compound; symmetry; system; functional; remark; result
Hg4TeSe3; Pmn21; (110) surface; r2SCAN+rVV10; perhaps lowered by a distortion; surface energy per unit area 0.23 J/m2
orthorhombic IrGe(101); #62; -; DFT (PBEsol); -; surface energy per unit area 1.83 J/m2
YTa3N6; P21/m; interstitial Co; r2SCAN meta-GGA; -; "partial atomic volume of a single added Co atom 11.4 Å3; change in the cell's net magnetic moment due to a single cobalt interstitial 0.00 μ_B"
LiTa3O8; Cmmm; -; HSE06 hybrid DFT; -; heat of formation -2.85 eV atom⁻¹
orthorhombic TaNb₂W₂; #63; dilute Ti solute; r2SCAN meta-GGA; -; "Ti solution energy E_sol -0.02 eV; solution energy of Ti referenced to its chemical potential at saturation -0.02 eV; relaxation volume of the Ti solute 1.2 Å3"
hexagonal Zr₆PtSb₂(112̄1); #189; -; r2SCAN meta-GGA; -; surface energy per unit area 1.62 J/m2
Ga2GeO5; P-1; -; HSE06 hybrid DFT; -; "computed smallest direct band-gap energy Eg,dir 4.76 eV; computed Eg^SOC 4.67 eV"
monoclinic NiOsSb₄; #10; -; r2SCAN+rVV10; -; "crystal density 9.52 g/cm³; ΔE vs. competing phases 42 meV per atom; E_coh per atom 4.21 eV atom⁻¹; Fermi-level density of states 0.21 per eV per atom"
Zr2W3Si4; Pnma; -; r2SCAN meta-GGA; -; incompressibility 213 GPa
Na2Hg2Se3; C2/c; -; r2SCAN meta-GGA; -; magnetization M 0.00 μB/atom
orthorhombic NaCaYCdF₈; #47; -; r2SCAN meta-GGA; -; "crystal density 4.39 g/cm³; ΔE vs. competing phases 17 meV per atom; E_coh per atom 4.96 eV atom⁻¹"
Ba3Sn2; P43212; -; the study of doping limits (r2SCAN+rVV10, against HSE06's band edges); -; "CBM energy minus n-type Fermi-level pinning energy -0.225 eV; E_pin(p-type) − E_VBM -0.42 eV"
monoclinic LiYI₄; #13; -; r2SCAN+U, at the ground state's structure; -; Ce(III) 5d level depth below EC (est.) 0.81 eV
Zr4AsTe5; C2/m; (001) surface; r2SCAN+rVV10; -; workfunction 5.03 eV
trigonal Mg₂Zr₃TiC₂(0001); #156; -; RPBE; -; "energy of hydrogen adsorption with the revised Perdew–Burke–Ernzerhof (RPBE) functional -1.22 eV; RPBE Ead(OH) -2.45 eV; relative adsorption energy Ead(H) − Ead(OH) at the RPBE level 1.23 eV"
tetragonal GdRuIn₅; #123; -; r2SCAN+rVV10; -; heat of formation -0.40 eV atom⁻¹